DFT results

Pd4FeNi4 intermetallic (I4/mmm, No. 139) by EV93 => density of states within about 0.2 eV of the Fermi level 0.831 states/eV per atom, spin polarisation near the Fermi level -67.22 %, largest spin moment on one atom 3.099 μB
ScMnSi (P4/nmm) by PBEsol => elastic constant C44 68.33 GPa, Poisson's ratio (Hill average) 0.283
Na2LiNiH6 (Fm-3m), at 9 GPa by MACE-MPA-0 (machine-learned potential) => volume 7.8 Å³ per atom
MgCd4S3Te2 (R3m), -1.5% uniaxial strain along [0001] by HSE06 => lattice constant a 4.349 Å, lattice constant c 52.52 Å, density 4.780 g/cm³, mean distance to the nearest neighbour 2.605 Å, shortest distance from S to its first shell of neighbours 2.530 Å, longest distance from S to its first shell of neighbours 2.610 Å
Br2Ca2FH (P-4m2, No. 115) by HSE06 => calculated band gap 5.60 eV
AsS2SnY4 (P2/m, No. 10), on the lattice of Y4SnSbS2 by WC => density of states within about 0.2 eV of the Fermi level 0.359 states/eV per atom
Zn4Te2SSe (Cm) by PET-MAD-S 1.6 (machine-learned potential) => energy of formation -0.72 eV per atom
Ti5Ta4Pt (P4/mmm) by EAM (force field) => shear modulus (Hill average) 48.26 GPa, Young's modulus (Hill average) 131.2 GPa, elastic constant C11 182.2 GPa, elastic constant C12 142.3 GPa, elastic constant C13 142.6 GPa, elastic constant C33 183.4 GPa
CuIn3NiPdY3 (P-6, No. 174) by PBEsol => volume 20.3 Å³ per atom
hafnium cobalt germanide HfCo6Ge6 (P6/mmm, No. 191) by r2SCAN => density of states within about 0.4 eV of the Fermi level 0.567 states/eV per atom
double perovskite MgO6ReSr2 by LDA => density of states within about 0.2 eV of the Fermi level 0.519 states/eV per atom, largest spin moment on one atom 0.001 μB
cesium ruthenium iodide Cs2RuI6 (Fm-3m, No. 225) by r2SCAN => density of states within about 0.2 eV of the Fermi level 0.711 states/eV per atom, spin polarisation near the Fermi level -99.64 %, largest spin moment on one atom 1.470 μB
Mn5Ni intermetallic (Amm2, No. 38), +2% uniaxial strain along [010] by optB88-vdW => density of states within about 0.2 eV of the Fermi level 1.350 states/eV per atom
strontium lead chloride SrPbCl6 (R-3m, No. 166), on the lattice of SrPtCl6 by rVV10 (remark: doubtful) => hole mass (harmonic mean over directions) 0.625 m_e
C4MoSi2Ta (P3m1, No. 156), at 4 GPa by r2SCAN => lattice constant a 3.130 Å, lattice constant c 10.98 Å, density 6.796 g/cm³, mean distance to the nearest neighbour 1.940 Å, shortest distance from Mo to its first shell of neighbours 2.011 Å, longest distance from Mo to its first shell of neighbours 2.115 Å
Al4AsGa2P5 (P3m1, No. 156) by PBEsol => lattice constant a 3.886 Å, lattice constant c 19.04 Å, density 3.183 g/cm³, mean distance to the nearest neighbour 2.371 Å
VCo2 intermetallic (Fd-3m, No. 227) by PBEsol+DMFT => largest lasting moment of a d shell in the paramagnet 0.491 μB, largest instantaneous moment of a d shell 1.986 μB, mass enhancement of the quasiparticles 1.500
CdGeSe4Zn (I-4, No. 82), -1.5% biaxial strain in the (001) plane by r2SCAN => mean electron mass 0.16 electron masses
titanium niobium aluminum carbide TiNbAlC (P-3m1, No. 164) by r2SCAN => volume 14.2 Å³ per atom
WCoNiCu intermetallic (Pmmm, No. 47) by LDA => energy of formation 0.20 eV per atom
KMnF3 (I4/mcm), +1.5% uniaxial strain along [001] by r2SCAN (remark: not the ground state) => net moment 1.00 μB per atom
rubidium rhodium oxide Rb3RhO4 (I4/mmm, No. 139), -3% uniaxial strain along [100] by r2SCAN => net moment 0.25 μB per atom
Ca3Ag4In2 intermetallic (C2/m, No. 12), -1.2% uniaxial strain along [100] by r2SCAN => lattice constant a 11.16 Å, lattice constant b 4.796 Å, lattice constant c 9.090 Å, density 5.878 g/cm³, mean distance to the nearest neighbour 2.917 Å, shortest distance from Ca to its first shell of neighbours 3.132 Å
FeRhNi4 intermetallic (Amm2, No. 38), +1% biaxial strain in the (001) plane by PET-OMat-S (machine-learned potential) => energy relative to the unstrained cell 2.330 meV/atom, mean in-plane stress, positive in tension 3.180 GPa
strontium palladium oxide SrPd4O8 (R-3m, No. 166), +3% biaxial strain in the (0001) plane by r2SCAN => volume 15.5 Å³ per atom
Mg4Co2NiZn (R-3m) by SevenNet-l3i5 (machine-learned potential) => bulk modulus 74 GPa
MoMn3Pd12 intermetallic (P4/mmm, No. 123) by OFR2 => net moment 0.87 μB per atom
Ti3Sn intermetallic (Pm-3m, No. 221) by PBEsol => volume 17.4 Å³ per atom
monoclinic Cu2S3Si, +1.5% biaxial strain in the (001) plane by r²SCAN+D3(BJ)-ATM => mean electron mass 0.26 electron masses
Zn2RhAl3 intermetallic (R-3m, No. 166), at 10 GPa by HSE06 => density of states within about 0.2 eV of the Fermi level 0.215 states/eV per atom, shear modulus (Hill average) 69.16 GPa, Young's modulus (Hill average) 179.4 GPa, elastic constant C11 217.6 GPa, elastic constant C12 77.70 GPa, elastic constant C13 115.5 GPa
CoPtCu6 intermetallic (P-6m2, No. 187), on the lattice of CoPtNi6 by PBEsol => density of states within about 0.2 eV of the Fermi level 0.821 states/eV per atom, spin polarisation near the Fermi level -56.57 %, shear modulus (Hill average) 67.43 GPa, Young's modulus (Hill average) 185.7 GPa, elastic constant C11 354.6 GPa, elastic constant C12 242.6 GPa
GeO3Sn (Cmcm, No. 63) by TM (remark: doubtful) => calculated band gap 0.63 eV